Q: What does PET-OMat-S (machine-learned potential) give for Y2SbBi (R-3m)?
A: The volume is 30.8 Å³/atom.

Q: What does DFT-PBEsol give for SrSiSb (R3) (at 1.5 GPa)?
A: The density of states within about 0.4 eV of the Fermi level is 0.439 states/eV per atom.